Within MACE-MPA-0 (machine-learned potential), AlBiO4 in P3_221 is found to have an average volume per atom of 16.2 Å³/atom.